DFT results

compound	case	functional	remark	result
H3O⁺-assisted cleavage of the Si–N bond by HF in water for the Si(OH)3-NHCH3 cluster model of SiCN	3 additional explicit water molecules, 1 M preassociated etchant, associative pathway	LC-ωPBE-D3(BJ)/SMD//B3LYP-D4	this method missed its lab check	ΔGRC relative to isolated reactants (T = 25 °C) -32.9 kJ/mol; relative Gibbs energy of TS1 (Si-F bond forming and H transfer, 25 °C, separated reactants taken as zero) -16.5 kJ/mol; ΔG(INT) vs. separated reactants (adduct, 25 °C) -70.2 kJ/mol; relative Gibbs energy of TS2 (Si-N cleavage and H transfer, 25 °C, separated reactants = 0) -25.4 kJ/mol; G_rel of the product complex (25 °C, reference: infinitely separated reactants) -116.6 kJ/mol
the gas-phase ion-pair formation e⁻ + AlMe2(OH2) → AlMe2⁻ + H2O⁺ + e⁻	-	r2SCAN-D4//ωB97X-D3(BJ)	not checked against measurements	reaction threshold energy from thermochemistry at 0 K 12.20 eV
bare TiN(100)	RuO4 adsorbed on a full inhibitor layer of pyridine (bound by pyridine → C5H4N* + ½ H2; 4.5 per nm²), 1.78 nm² cell	r2SCAN+rVV10	its electronic state is in doubt; the adsorbed precursor is ionized, so this holds only at about one per cell	d(O_mol···H_inh), shortest 2.13 Å; h(Ru) of the precursor above the uppermost heavy atom of the unperturbed layer 0.6 Å; Bader net charge of the adsorbate -0.98 e
gas-phase dissociative ionization e⁻ + ZnMe(SMe) → ZnMe⁺ + SMe + 2 e⁻	-	PBE0-D3(BJ)//ωB97X-D3(BJ)	not checked against measurements	reaction threshold energy from thermochemistry at 0 K 10.61 eV
the gas-phase reaction GaCl2(NHiPr) → GaHCl2 + HN=CMe2	-	transition-state theory on r2SCAN-D4//PBE0-D3(BJ)	not checked against measurements	log10[k∞(200 °C)/s⁻¹] -1.8; log10[k∞(300 °C)/s⁻¹] 0.8; log10[k∞(400 °C)/s⁻¹] 2.7
a shorted capacitor of polar (Pca21) Hf0.5Zr0.5O2 (001) between Rh(110) electrodes	8 cation planes thick, ordered alloy, fcc Rh strained to fit the film, abrupt single-domain model, polarization counted from cubic fluorite, polarized from bottom to top, with one O vacancy in the outermost layer at the top interface, one per 79 Å², neutral cell, planes counted from the interface that the polarization points away from	r2SCAN+rVV10	not checked against measurements	band shift due to the defect at cation plane 1, relative to EF -0.07 eV; band shift due to the defect at cation plane 2, relative to EF -0.10 eV; band shift due to the defect at cation plane 3, relative to EF -0.15 eV; band shift due to the defect at cation plane 4, relative to EF -0.20 eV; band shift due to the defect at cation plane 5, relative to EF -0.24 eV; band shift due to the defect at cation plane 6, relative to EF -0.28 eV
dipolar dissociation (DD) channel e⁻ + GaFI → I⁻ + [GaF]⁺ + e⁻ (gas phase)	-	r2SCAN-D4//ωB97X-D3(BJ)	not checked against measurements	reaction threshold energy from thermochemistry at 0 K 8.46 eV
Ir(111) with a terrace Br coverage of 3.9 nm⁻²	etch step *IrBr2 + *Br → IrBr3(g) (the Ir is an adatom, and takes Br from the terrace), simulation cell with a 1.02 nm² cross-section parallel to the surface	RPBE//r2SCAN+rVV10	not checked against measurements; a structure isn't fully relaxed; its electronic state is in doubt; the open-shell product is less sure	desorption energy of the gaseous product relative to its most stable adsorbed state found 2.36 eV
β-Si3N4(0001) with 6.0 NH2 and 6.0 NH per nm²	etch step (*N)2(*NH)SiCl + H2O(g) → (*N)2SiCl(OH)···*NH2 (H2O adding across the Si-N back bond (to *NH)), 1.50 nm² cell	rev-vdW-DF2//r2SCAN+rVV10	r2SCAN+rVV10 missed its lab check on barriers	activation energy Ea with respect to the adsorbed reactant state 1.71 eV; barrier height relative to the separated reactants 1.32 eV
amorphous Na2Si2O5	reaction Si-O + H2O → Si-OH + H-O of one molecule with one Si-O bond, at one 1.67 Å bond picked for a low product, with the attacked Si bonded to 4 O, and the leaving O to 2 Si and 1 Na at angles of 92° and 150° to the bond, in the product	r2SCAN+rVV10	a learned potential made the glass; other bonds change too	separation between the Si under attack and the departing O 3.81 Å; interatomic distance from the attacked Si center to the O of the reacting molecule 1.66 Å; distance between the attacking molecule's oxygen and the transferring hydrogen 3.80 Å; distance of the transferred hydrogen atom from the leaving oxygen atom 1.00 Å
WSe2/MoSe2/WSe2 sandwich structure in the AbA/BcB/CbC configuration (bottom/middle/top)	stacking order: bottom → top, anions: uppercase, in-plane lattices: strained to match	HSE06 on r2SCAN+rVV10 geometries	not checked against measurements	fraction of the CBM state localized on layer 2 from the bottom 100 %; fraction of the CBM state localized on layer 3 from the bottom 0.00 %
monoclinic gallium sesquioxide	Ti_Ga center, lowest-energy structure taken separately for each charge	HSE06	not checked against measurements	lowest principal value of the elastic dipole tensor for q = +1, EF = E_VBM (positive = expansive) 0.6 eV; elastic dipole tensor, middle principal component, q = +1, EF at VBM, positive if the defect expands the lattice 1.3 eV; largest elastic dipole eigenvalue at charge +1, Fermi energy at the valence-band maximum (positive if the lattice expands) 1.8 eV
the gas-phase dissociative electron attachment e⁻ + TeO3 → TeO2 + O⁻	-	CCSD(T)//ωB97X-D3(BJ)	not checked against measurements	reaction threshold energy from thermochemistry at 0 K 0.52 eV
amorphous SiO2 with 4.1 OH groups per square nanometer	reaction O-H* + O-Si(nPr)Cl2* → (O)2Si(nPr)Cl* + HCl (later ligand exchange; following O-H* + Si(nPr)Cl3 → O-Si(nPr)Cl2* + HCl; the grafted Si is bonded to one O of the surface), cell cross-section 1.45 nm² parallel to the surface	transition-state theory on ωB97M-V//r2SCAN+rVV10	r2SCAN+rVV10 missed its lab check on barriers; a higher saddle may lie on the way; one patch of a glass that a learned potential made	log10[k(100 °C)/s⁻¹] -6.5; log10[k(200 °C)/s⁻¹] -2.7; log10[k(300 °C)/s⁻¹] -0.2; log10[k(400 °C)/s⁻¹] 1.5
gas-phase dissociative ionization e⁻ + SiMe2(OH) → SiMe2 + OH⁺ + 2 e⁻	-	r2SCAN-D4//ωB97X-D3(BJ)	not checked against measurements	reaction threshold energy from thermochemistry at 0 K 17.50 eV
ZB indium monophosphide	Ta_In center, q = +2	r²SCAN	-	Ta off-centering distance d_off 0.01 Å